[GFN1-xTB (tight binding)] Nb (space group Im-3m), +5.4% shear strain between [110] and [001]: E(ε) − E(0) = 6.198 meV per atom, tangential stress = 2.200 GPa
[Stillinger-Weber (force field)] Zn₄Cd₃SSe₆ (space group Cm), +1.5% uniaxial strain along [010], other dimensions held: E(ε) − E(0) = 1.986 meV per atom, uniaxial stress (+ tensile, − compressive) = 1.726 GPa
[CHGNet 0.3.0 (machine-learned potential)] CoRu₃MoTi₃ (space group P4mm), +1% biaxial strain in the (100) plane: E(ε) − E(0) = 0.886 meV per atom, average in-plane stress (σxx + σyy)/2 (tensile > 0) = 1.133 GPa
[DFT-PBEsol] SnPb₄Se₂Te₃ (space group R3̄m), +2.25% biaxial strain in the (0001) plane, other dimensions held: E(ε) − E(0) = 9.842 meV per atom, average in-plane stress (σxx + σyy)/2 (tensile > 0) = 2.191 GPa